[HSEsol] C1 N3 Zr4(1 1 0) surface (P4/mmm, #123), d_slab = 6.9 Å (remark: doubtful): density of states within about 0.2 eV of the Fermi energy = 0.182 states/eV per atom
[HSE06] Ga1 N2 S1 Zr4 (P-6m2, #187): density of states within about 0.4 eV of the Fermi energy = 0.338 states/eV per atom
[PET-OMat-S (machine-learned potential)] Ge3 Si1 Ta2 (Amm2, #38): aggregate shear-wave velocity VS = 3.070 km/s, Debye temperature derived from elastic moduli = 401.2 K
[HSE06] Ac1 Cu1 O6 Te1(11-20) surface (P312, #149), d_slab = 7.8 Å: maximum atom-resolved spin moment = 0.746 Bohr magnetons
[HSEsol] orthorhombic Ti3Sn(1 1 0) surface, d_slab = 10.0 Å: density of states within about 0.2 eV of the Fermi energy = 0.637 states/eV per atom
[HSE06] tetragonal Sr2CoWO6(1 0 0) surface, d_slab = 5.5 Å (remark: not the ground state): computed energy gap = 3.7 eV
[r²SCAN+D3(BJ)] Cu1 K2 Rb3 Sb2 (R-3m, #166), Ca_Rb center (next to 3 Cu, 4 K, 4 Rb and 3 Sb), on 1 of 12 sublattice sites: cell spin magnetic moment = 1 Bohr magnetons, maximum atom-resolved spin moment = 0.162 Bohr magnetons
[rigid-ion Morse (force field)] GdCuO2 (R-3m), (11-20) surface, 7.2 Å film: surface energy per unit area = 0.8 J m⁻²